First-principles data

B1 MgO, Ga atom occupying a Mg lattice site, charge 0, spin 1/2, about Oh symmetry, nucleus: Mg with 6 O at 2.06 to 2.11 Å, 4.24 Å from the atom with the most spin, mean of 6 alike; r2SCAN on HSE06 geometries (remark: this charge is never the stable one; the isotropic part lacks core polarization); isotropic HFCC of magnesium-25 -7.20 MHz; ²⁵Mg axial hyperfine parameter b (A∥ = a + 2b) -0.33 MHz
beta-Ga2O3 (C2/m), F on O's site next to Mg on Ga's site, charge +1, spin 1/2, on the O site with 3 Ga at a mean 1.91 Å and the Ga site with 6 O at a mean 2.00 Å, about C1 symmetry, nucleus: Mg with 5 O at 1.96 to 2.13 Å and 1 F at 2.11 Å, part of the defect, 2.13 Å from the atom with the most spin; HSE06 (remark: the isotropic part lacks core polarization); isotropic HFCC of magnesium-25 2.20 MHz; ²⁵Mg axial hyperfine parameter b (A∥ = a + 2b) -0.29 MHz